DFT results

| crystal | space group | system | method | remark | result |
|---|---|---|---|---|---|
| TaRh | P4/mmm, #123 | - | PET-OMAD-S (machine-learned potential) | - | energy of formation -0.48 eV/atom |
| Mg4WTe3O16 | C2, #5 | - | BEEF-vdW | doubtful | hole mass (harmonic mean over directions) 7.466 m_e |
| ordered MgZr0.5Ti0.5N2 | P2/m, #10 | - | HSE06 | - | calculated widest gap near the Fermi level 1.559 eV; calculated gap between filled and empty levels 1.559 eV |
| SnTaO3 | C2 | (100) surface, 10.3 Å film | HSE06 | - | calculated smallest direct gap 1.393 eV |
| Ag3CuIn | Pnma, #62 | (100) slab, 10.5 Å thick film | r2SCAN | - | mean distance to the nearest neighbour 2.687 Å; distance between the film's outermost nuclei 8.985 Å; shortest distance between two atoms 2.419 Å |
| BaPd4Bi2 | P4_2/mnm, #136 | Sn atom occupying a Bi lattice site (Sn_Bi), substituted fraction x = 1/8 | PET-OMat-S (machine-learned potential) | - | substitution energy -0.49 eV |
| Al7PAs6 | R3m, #160 | neutral As vacancy (V_As) (site 4 of 6), supercell size: 42 atoms | r2SCAN | - | mean outward shift of the defect site's first shell of neighbours -0.244 Å; largest shift of a host atom 0.312 Å |
| Mg3Rh3Ge | R-3m | neutral Mg vacancy, 28-atom cell, from the pure elements | PET-OMAD-S (machine-learned potential) | - | defect formation energy 2.42 eV |
| Mo2Ge3 | C2/m, #12 | neutral Ge self-interstitial (Ge_i), supercell size: 30 atoms | r2SCAN | - | density of states within about 0.4 eV of the Fermi level 0.513 states/eV per atom |
| NbRuIr2 | P4/mmm, #123 | - | BEEF-vdW | - | density of states within about 0.4 eV of the Fermi level 0.705 states/eV per atom |
| thallium(I) astatide (TlAt) | Fm-3m, #225 | (001) slab, 7.0 Å thick film | HISS | doubtful: the k-points may have missed a band edge, or a crossing of bands | calculated smallest direct gap 3.064 eV |
| Ti2Pt3Zn | C2/m, #12 | (100) slab, 8.2 Å thick film | SOGGA | - | net moment 0.08 μB/atom |
| Mg3Se2S | Pm, #6 | - | HSE06 | - | calculated band gap 3.79 eV |
| La2YPt2 | P4/mbm, #127 | neutral Pt vacancy (V_Pt), supercell size: 30 atoms | r2SCAN | - | density of states within about 0.4 eV of the Fermi level 0.955 states/eV per atom |
| AlB5N6 | P3m1, #156 | Si atom occupying a B lattice site (Si_B) (site 3 of 5), doped with 5% silicon | LC-ωPBE | - | calculated gap between filled and empty levels 6.328 eV; net spin moment of the cell 1 μB; largest spin moment on one atom 0.101 μB |
| Sb6SeTe8 | - | sheet | r2SCAN | - | electron affinity 4.32 eV |